According to PBEsol, CsSrRu4As4 (P4/mmm) has a cell volume per atom of 21.3 Å3/atom.